Calculations on one W atom on free-standing monolayer 1H-WSe2 with one Se vacancy in the upper face (where it lands from below) with r²SCAN+rVV10 yield a Bader partial charge of tungsten of 0.45 e, a Hirshfeld-partitioned spin magnetization on W of 4.24 μ_B, a total spin moment M_tot of 6 μ_B, a shortest tungsten–selenium distance of 2.57 Å and a smallest W···W distance of 3.25 Å.